DFT results

Crystal  Case  Theory  Remark  Quadrupole coupling C_Q of ¹⁷O [MHz]
a-Ga-Zn-O (cation ratio Ga:Zn = 1:1)  O atom (bonded to 3 Ga; 2.84 Å from the defect) at an O vacancy holding one H (charge -1; as H on metal; the missing O was bonded to 1 Ga and 3 Zn; nearest metals Ga at 1.8 Å, Zn at 2.6 Å, Zn at 2.6 Å, Zn at 2.7 Å and Ga at 2.8 Å)  HSE06 on r2SCAN geometries  such values missed their lab check; a learned potential made the glass; metals trap two of the electrons; includes a lasting rearrangement of the glass  6.17